First-principles data

When Rh1 Sr2 in I4/mcm, tetragonal is calculated with r2SCAN, the magnetic moment is 0.00 μB/atom.

When Cs3 Fe5 O10 in P1, triclinic is calculated with r2SCAN+U, the E_f is -1.53 eV per atom.

We ran PBEsol on lithium magnesium orthosilicate (Li2MgSiO4) in I-42m, tetragonal and found that its magnetic moment is 0.00 μB/atom.

We ran r2SCANh on Ba1 C2 O6 Zn1 in P212121, orthorhombic and found that its magnetic moment is 0.00 μB/atom.